Calculated properties

bare W(110), tetrakis(dimethylamido)hafnium adsorbed on a full inhibitor layer of acetylacetone (enol) (bound by Hacac → C5H7O2* + ½ H2; 2.7 per nm²), 1.48 nm² cell / rev-vdW-DF2//r2SCAN+rVV10 (remark: not checked against measurements) / non-dissociative adsorption energy (negative if bound) -0.64 eV
OH-terminated amorphous SiO2 (4.1 OH nm⁻²), PCl3 adsorbed, 1.45 nm² cell / optB88-vdW//r2SCAN+rVV10 (remark: not checked against measurements; one patch of a glass that a learned potential made; the slab has a lower form) / non-dissociative adsorption energy (negative if bound) -0.82 eV